DFT results

NaInF4 [I41/amd], compare: structure by PBEsol -> band gap calculated with the PBEsol functional 3.57 eV
NaCu3S2 [P-42m], compare: mixture by PBEsol -> band gap calculated with the PBEsol functional 0.56 eV
Y2RuZn3 [R-3m], compare: mixture by PBEsol -> band gap calculated with the PBEsol functional 0.00 eV
SrCuBi [P63/mmc], compare: mixture by PBEsol -> band gap calculated with the PBEsol functional 0.00 eV
La(OH)3·5H2O [Cm], compare: mixture by PBEsol -> band gap calculated with the PBEsol functional 4.68 eV
K3Sc3Zr2O10 [Cmcm], compare: mixture by PBEsol -> band gap calculated with the PBEsol functional 4.19 eV
NaIn2PS2 [I-4m2], compare: mixture by PBEsol -> band gap calculated with the PBEsol functional 1.04 eV
Y2Rh3Si [R-3m], compare: mixture by PBEsol -> band gap calculated with the PBEsol functional 0.00 eV
La2PtGe6 [Amm2], compare: mixture by PBEsol -> band gap calculated with the PBEsol functional 0.00 eV
YTiB4 [P6/mmm], compare: mixture by PBEsol -> band gap calculated with the PBEsol functional 0.00 eV
LiLuO2 [I41/amd], compare: structure by PBEsol -> band gap calculated with the PBEsol functional 3.93 eV
Heusler Co2TaAl, compare: mixture by PBEsol -> band gap calculated with the PBEsol functional 0.00 eV
AcAuN [C2/m], compare: mixture by PBEsol -> band gap calculated with the PBEsol functional 0.00 eV
KOH·2H2O [P4mm], compare: mixture by PBEsol -> band gap calculated with the PBEsol functional 4.76 eV
AlCmO3 [R-3c], compare: elements by PBEsol -> band gap calculated with the PBEsol functional 2.74 eV
full-Heusler GdPd2Sn, compare: structure by PBEsol -> band gap calculated with the PBEsol functional 0.00 eV